ScTi2Nb3In2 in #123
functional: r²SCAN+rVV10
average volume per atom: 19.0 Å3/atom